When YBiTe3 (R3m) is calculated with DFT-r2SCAN, the volume is 35.7 Å³/atom.